Crystal  Space group  Case  Functional  Result
Sr<sub>2</sub>Pd<sub>2</sub>Zn<sub>3</sub>  C2/m  (010) surface plane, 10.3 Å thin film  r2SCAN+D3(BJ)-ATM  vacuum work function 3.09 eV
TiNb<sub>2</sub>  I4/mmm  (110) surface plane, 11.5 Å thin film  GGA-PBEsol  E<sub>surf</sub> 2.14 J m-2
Sc<sub>6</sub>SiSe<sub>5</sub>  -  (010)-cut slab, ≈12-Å-thick layer, film plane {110} in the underlying cubic frame, outermost Sc exchanged for Y  GGA-PBEsol  D(E) averaged from about 0.2 eV below to about 0.2 eV above E<sub>F</sub> 0.552 states/eV per atom
Ga<sub>6</sub>PAs<sub>5</sub>  Pm  Sn-for-As substitution (SnAs) (site 3 of 5), on 1 of 10 sublattice sites  r²SCAN  energy of substitution 1.86 eV
Mo<sub>2</sub>RuNi  P4/mmm  Co-for-Ni substitution (CoNi), on 1 of 8 sublattice sites  r²SCAN  D(E) averaged from about 0.4 eV below to about 0.4 eV above E<sub>F</sub> 0.658 states/eV per atom
LaPt<sub>4</sub>Ga<sub>6</sub>  P-6m2  -  GGA-PBEsol  volume per atom 17.0 Å3/atom
WPd<sub>8</sub>  I4/mmm  (110) surface plane, 17.4 Å thin film  r²SCAN  E<sub>surf</sub> 1.58 J m-2
Ba<sub>3</sub>Pd<sub>3</sub>Cu  -  (001)-cut slab, ca. 15 Å thick, in the ordered crystal's own setting, outermost Pd sites occupied by Rh  HSE  D(E) averaged from about 0.2 eV below to about 0.2 eV above E<sub>F</sub> 0.380 states/eV per atom